Calculated properties

monoclinic hafnia, B interstitial defect, total magnetic moment 1 μB for q = +2 and 0 μB for q = +1, metastable configuration at q = +1 | HSE06 (remark: one charge is never the lowest (negative U); such values missed their lab check) | E<sub>rel</sub> (q = +2, from the q = +1 geometry): 1.53 eV | HR factor, q = +2, starting at the q = +1 geometry: 44 | ħω_eff, charge state q = +2, along the +2/+1 configuration coordinate: 31 meV | E<sub>rel</sub> (q = +1, from the q = +2 geometry): 1.42 eV | HR factor, q = +1, starting at the q = +2 geometry: 37 | ħω_eff, charge state q = +1, along the +2/+1 configuration coordinate: 34 meV